Compound; Space group; System; Method; Remark; Result
W in place of Nb at the 180° domain wall on (11-20) in R3c LiNbO3; -; the Y wall, charge +1, defect at (0, 0, 0) of the non-polar parent's rhombohedral cell, one defect per 82 Å² of wall; r²SCAN+rVV10; "not checked against measurements; uncorrected for its images' field, which can attract the wall"; "activation energy of the single wall step that crosses the defect, taken in the easier direction 0.235 eV; harder-direction activation barrier for a domain-wall step across the defect 0.236 eV; overall activation energy for the domain wall to cross the defect, easier direction 0.236 eV; overall activation energy for the domain wall to cross the defect, harder direction 0.236 eV"
CoH2 + F⁺ + 2e⁻ channel in the electron ionization of gas-phase CoH2F; -; -; r²SCAN-D4//ωB97X-D3(BJ); "not checked against measurements; a ground state's spin is unsure; a species has a lower, rearranged form"; thermodynamic energy threshold E_thr at 0 K 21.29 eV
an O vacancy near the interface of amorphous Al2O3 on ZnO(11-20); -; 0.5 Å into the ZnO from interface 1, total charge 0, reaction: the O vacancy + H2 → 2 H on its cations; RPBE; "one path at one site in one model; the H2 is bound to the site; not checked against measurements"; "energy barrier from the initial state to the transition state 0.81 eV; barrier height for the reverse reaction 1.38 eV; energy change of the reaction (products minus reactants) -0.57 eV"
indium gallium oxide (amorphous, 1 In per 2 Ga); -; "Ga atom (neighbours O at 1.82, 1.88, 1.90 and 1.93 Å; H at 2.04 Å; nearest metal Ga at 2.87 Å; 2.04 Å from the defect) at interstitial H (charge 0; as H on metal; nearest metals Ga at 2.0 Å, Ga at 2.7 Å, Ga at 2.8 Å, Ga at 3.0 Å and Ga at 3.1 Å)"; HSE06 on r²SCAN geometries; "a learned potential made the glass; this form is never the stable one in HSE06"; "N_s↑ − N_s↓ in the atom's PAW sphere -0.006 electrons; α minus β p-electron population in the atom's PAW sphere 0.007 electrons; d-projected spin population within the atomic PAW sphere 0.019 electrons"
non-crystalline InGaZnO4 formed by cooling at 270 kelvin per picosecond; -; "O atom (bonded to 1 In, 1 Ga and 1 Zn; 2.32 Å from the defect) at an O vacancy holding two H (charge 0; as two H on metals; the missing O was bonded to 2 Ga and 1 Zn; nearest metals Zn at 1.8 Å, Ga at 2.0 Å, Ga at 2.2 Å, In at 3.6 Å and Zn at 3.7 Å)"; r²SCAN; "not checked against measurements; a learned potential made the glass; includes a lasting rearrangement of the glass; with the core hole its sign may differ"; "initial-state chemical shift of the O 1s binding energy from its mean in the defect-free film 0.12 eV; O 1s binding energy shift without final-state effects, relative to the same atom in the absence of the defect 0.28 eV"
alpha-Al2O3; -; C-C pair (C_{Al}–C_{Al}), charge +2, Ci symmetry, local vibrational mode: the 2nd highest of 6, shared by the defect's C and C; PBEsol at r²SCAN's lattice; its lab check passed, but had no case like this; wave number within the harmonic approximation 1482 cm-1
the gas-phase reaction Ti(SiMe3)(NMe2)3 → Ti(NMe2)3 + SiMe3; -; -; CCSD(T)//PBE0-D3(BJ); not checked against measurements; ΔH_diss(298 K) of the bond 248.6 kJ mol⁻¹
amorphous SiO2 dried to 1.4 free OH per nm², with strained Si atoms exposed; -; reaction PH3 → PH2* + H* (opening one of the surface's Si-O bonds), 1.45 nm² cell, gas at 10 Pa; transition-state theory on r²SCAN+rVV10; "this method missed its lab check on sticking probabilities; one patch of a glass that a learned potential made; the slab has a lower form; with estimated vibrations"; "log10 of the frequency factor for reaction of the adsorbed molecule in s⁻¹ at 250 °C 11.4; log k (base 10, k in s⁻¹) for the surface reaction from the adsorbed state at 250 °C 2.7"
dissociation of an isolated ReOF2 molecule into ReOF and F⁻ upon capture of a free electron; -; -; ωB97M-V//ωB97X-D3(BJ); not checked against measurements; thermodynamic energy threshold E_thr at 0 K 2.11 eV
the gas-phase reaction SiCl3(CH2CH2CH3) + Si(OH)(OSiH3)3 → Si(OSiH3)3(OSiCl2(CH2CH2CH3)) + HCl; -; "second reactant: a molecular model of a lone silanol; surface modeled: silica"; ωB97X-D3(BJ); -; "length of the reacting Si–Cl bond in the first reactant 2.04 Å; Si–Cl Mayer bond order in the first reactant (reacting bond) 1.20; Si partial charge in the first reactant (Hirshfeld scheme) 0.36 e; reacting H-O bond distance in reactant 2 0.96 Å; MBO of the reacting H–O bond in reactant 2 0.93"
a free-standing (100) film of 6 cation layers cut from monoclinic (P21/c) HfO2; -; with 2 × (O replaced by 2 F) on each face per 27 Å² cell; r²SCAN+rVV10; not checked against measurements; "surface energy (mean of both faces, relative to the crystal and free HF and H2O at 0 K) -0.8 J m-2; E_form referenced to monoclinic P21/c bulk and free molecular HF and H2O at 0 K -231.5 meV per cation; reaction energy relative to the bare film per O replaced by 2 F, consuming HF and releasing H2O (negative if favorable) -2.564 eV; size of the vacuum-level shift from one face to the other 0.00 eV; change in ionization potential relative to the bare film (from the bulk VBM, averaged over both surfaces) -0.39 eV"
gas-phase dissociative ionization e⁻ + SiH(OMe)3 → SiH(OMe)2⁺ + OCH3 + 2 e⁻; -; -; CCSD(T)//ωB97X-D3(BJ); not checked against measurements; thermodynamic energy threshold E_thr at 0 K 11.62 eV
ligand exchange [Ti(OH)4(H2O)2] + H2NSO3⁻ + H⁺ → [Ti(H2NSO3)(OH)3(H2O)2] + H2O in water; -; ligand, in any protonation state: sulfamate; ωB97M-V/SMD//B3LYP-D4 with 12 explicit outer waters; not checked against measurements, and ωB97M-V/SMD's mean absolute error on binding constants is 1.8 log units; "log10(K_eq) at T = 25 °C 6.9; standard reaction Gibbs energy at 25 °C -39.6 kJ mol⁻¹"
gallium zinc oxide (amorphous, 2 Ga per 1 Zn); -; "Ga atom (neighbours O at 1.86, 1.88, 1.95 and 2.02 Å; H at 1.74 Å; nearest metal Ga at 2.86 Å; 1.63 Å from the defect) at an O vacancy holding two H (charge +2; as one H on metal and a hydroxyl; the missing O was bonded to 3 Ga; nearest metals Ga at 1.6 Å, Ga at 2.0 Å, Ga at 2.7 Å, Ga at 3.4 Å and Ga at 3.4 Å)"; HSE06 on r²SCAN geometries; "such values missed their lab check; a learned potential made the glass; includes a lasting rearrangement of the glass"; "⁷¹Ga quadrupole coupling C_Q (eQV_zz/h) 24.9 MHz; quadrupolar asymmetry 0.29"
Si27C18O45H54 model of organosilicate glass (SiCOH) with a methyl-to-silicon ratio of 2:3; -; one CH4 molecule, at one cell's bottleneck, centred 2.17 Å from the nearest atom of the undisturbed glass, closest contact H to H 2.23 Å, at the transition state; r²SCAN+rVV10; the glass is a bond-switching model; "13th highest harmonic normal-mode frequency of the gas species with the glass network fixed 190 cm-1; 14th highest harmonic normal-mode frequency of the gas species with the glass network fixed 100 cm-1"
an intermediate of the gas-phase oxidative addition RhCl(PF3)2 + SiH4 → RhH(SiH3)Cl(PF3)2; -; singlet, with both the old and the new bonds; PW6B95-D3(BJ)//ωB97X-D3(BJ); not checked against measurements; ΔH_298 with respect to the isolated reactants -75.0 kJ mol⁻¹
fluorinated bixbyite In2O3(111) with 3.4 F/nm²; -; ligand transfer F* + AlCl(CH3)2 → CH3* + AlFCl(CH3), which hands CH3 to a top In atom (originally bonded to 3 O and 3 F), 1.78 nm² cell; RPBE//r²SCAN+rVV10; not checked against measurements; "initial-state adsorption energy E_ads (negative values indicate binding) -1.02 eV; reaction energy from the separated reactants to the separated products 0.13 eV; E(adsorbed products) − E(separated reactants) -1.54 eV; energy change on desorption of the gaseous product 1.67 eV"
Ru; #194; ruthenium divacancy; PBEsol; not checked against measurements; pairing energy for 2 × Ru vacancy (energy released on pairing) 0.28 eV
indium zinc oxide (amorphous, 1 In per 2 Zn); -; "O atom (bonded to 2 In and 2 Zn; 3.51 Å from the defect) at an O vacancy holding one H (charge +1; as H on metal; the missing O was bonded to 2 In and 2 Zn; nearest metals Zn at 2.0 Å, Zn at 2.1 Å, In at 2.1 Å, In at 2.4 Å and Zn at 3.4 Å)"; r²SCAN; "not checked against measurements; a learned potential made the glass; without the cell's charged background, about 0.2 eV higher per unit of positive charge; with the core hole its sign may differ"; "initial-state chemical shift of the O 1s binding energy from its mean in the defect-free film -0.12 eV; O 1s binding energy shift without final-state effects, relative to the same atom in the absence of the defect 0.18 eV"
bcc W(110) / 1 atomic plane of rock-salt TiN(001) / bcc W(110) junction; -; listed from the bottom up, matched at 15:12:15 surface cells, strained by up to 2.2%, each crystal's close-packed rows turned from the last one's by 8° then 8°; r²SCAN + Landauer transport; "this method missed its lab check on sharp joins of pure metals; an idealized interface; a layer is distorted or partly rebuilt; a lower structure may exist"; "specific resistance 2.05 fΩ m²; mean reflection coefficient for electrons 62.1 %; Landauer conductance per unit area 0.3030 ×10¹⁵ S/m²"
TS(MoOF4 + HCl → Mo(OH)ClF4, gas-phase addition); -; singlet path; ωB97X-D3(BJ); -; "imaginary-mode wavenumber (magnitude) 1299 cm-1; Hirshfeld charge of the first reactant fragment 0.00 e"
indium zinc oxide (amorphous, 1 In per 5 Zn); -; "O atom (bonded to 4 Zn; 3.73 Å from the defect) at interstitial H (charge -1; as a hydroxyl; nearest metals Zn at 2.3 Å, Zn at 2.4 Å, Zn at 2.4 Å, Zn at 2.5 Å and In at 2.8 Å)"; LAK on r²SCAN geometries; "such values missed their lab check; a learned potential made the glass; it may ionize in a larger cell; metals trap two of the electrons, and in HSE06 such forms are almost never as stable as charge +1"; ¹⁷O quadrupole coupling C_Q (eQV_zz/h) 2.56 MHz
the gas-phase dissociation GeMe3(Me-amd) → GeMe2(Me-amd) + CH3; -; Me-amd: N,N'-dimethylacetamidinato; ωB97M-V//ωB97X-D3(BJ); not checked against measurements; BDE(0 K) 3.41 eV
gaseous GaHI; -; name: hydridoiodogallium; ωB97M-V//ωB97X-D3(BJ); not checked against measurements; "vertical ionisation energy (VIE) 8.15 eV; adiabatic IP 7.18 eV; adiabatic electron affinity EA_ad 2.23 eV"
dipolar dissociation (DD) channel e⁻ + MoCl2Br → Br⁻ + [MoCl2]⁺ + e⁻ (gas phase); -; -; r²SCAN-D4//ωB97X-D3(BJ); not checked against measurements; thermodynamic energy threshold E_thr at 0 K 8.65 eV
adsorbate-free Ge(001)-(2×1); -; "reaction Si2H6(g) → SiH3* + SiH3* (dissociative adsorption; the two halves go to the two atoms of one dimer) at whichever two nearby dimer atoms give the lowest path (bare Ge and bare Ge), 2.56 nm² cell"; rev-vdW-DF2//r²SCAN+rVV10; "r2SCAN+rVV10 missed its lab check on barriers; a lower path may exist"; "energy barrier measured from the adsorbed state 0.96 eV; saddle-point energy relative to the separated reactants 0.52 eV; activation energy for the back reaction 2.13 eV; E_a,overall (largest energy increase from any state to a later one) 0.96 eV"
3C-SiC; -; vacancy-vacancy pair (V_{C}–V_{Si}), 3C polytype, charge -1, spin 1/2, about Cs symmetry, nucleus: C with 4 Si at 1.88 to 1.91 Å, 2.94 Å from the atom with the most spin, mean of 2 alike; r²SCAN on HSE06 geometries; in a test radical the isotropic part was over 25% off the all-electron value; "carbon-13 contact hyperfine coupling 18.2 MHz; dipolar ¹³C hyperfine coupling constant T (A∥ = a_iso + 2T) 3.83 MHz"
charge-compensated Mg-doped tetragonal Hf0.5Zr0.5O2 (P42/nmc) with Mg on 3.12% of cation sites and vacancies on 1.56% of O sites; -; stress-free, one quasi-random Zr16Hf15MgO63 cell; HSE06; "the same calculation in r2SCAN+rVV10 missed its lab check; the cell is held, and may deform if free; functionals disagree widely"; "direction-averaged clamped-strain static permittivity 66.4; lowest principal static dielectric constant at constant strain 19.2; second-largest principal static permittivity at constant strain 79.3; maximum principal value of the clamped static dielectric tensor (constant strain) 100.8"
Si; #227; Si-site In impurity at the 90-degree Shockley partial dislocation, Burgers vector 1/6⟨112⟩, line along ⟨110⟩, glide plane (111), core structure: glide set, with the single-period reconstruction, one defect per 15.4 Å of line; dielectric-dependent r²SCAN hybrid on r²SCAN geometries; the same calculation in r2SCAN missed its lab check; defect–dislocation interaction energy at defect charge q = -1, with attraction counted as positive 0.73 eV
a Si dangling bond (backed by three O) near the interface of SiO2 on Si(001) (model 2); -; 2.6 Å into the amorphous SiO2 from interface 1, total charge 0, reaction: Si• + H2 → Si-H + H; HISS + transition-state theory with a kT/h prefactor; "one path at one site in one model; the reactants have a lower arrangement; the same calculation in HSE06 missed its lab check"; "log₁₀ of the forward reaction rate (s⁻¹) including zero-point energy at 125 °C 8.6; log₁₀ of the forward reaction rate (s⁻¹) including zero-point energy at 400 °C 10.6"
H-terminated Si0.75Ge0.25(001)-(2×1) at the in-plane lattice parameter of Si (−1.0% strain); -; "reaction Si2H6(g) + H* → SiH3* + SiH4(g) (exchange with a surface group; the molecule's Si atom gives one of its own H atoms to the leaving group, and takes the surface's) at a surface Si atom, 2.36 nm² cell"; transition-state theory on r²SCAN+rVV10; "not checked against measurements; one random arrangement of the alloy"; "log10(rate/s⁻¹) per free site from the gas at 1 Torr, 400 °C -9.5; log10(rate/s⁻¹) per free site from the gas at 1 Torr, 600 °C -6.7; log10(rate/s⁻¹) per free site from the gas at 1 Torr, 800 °C -4.9; log10(rate/s⁻¹) per free site from the gas at 1 Torr, 1000 °C -3.6; log10 of the rate coefficient in s⁻¹ for crossing the barrier out of the adsorbed state at 400 °C -1.1; log10 of the rate coefficient in s⁻¹ for crossing the barrier out of the adsorbed state at 600 °C 2.0"
MoP; #187; freestanding [0001]-oriented nanowire, 0.96 nm in diameter,, 16 atoms per repeat, as Mo8P8; PBEsol on rescaled r²SCAN geometries; not checked against measurements; "energy per atom relative to the bulk crystal at 0 K 0.926 eV per atom; excess energy normalized by the nominal surface area at 0 K 2.51 J m-2"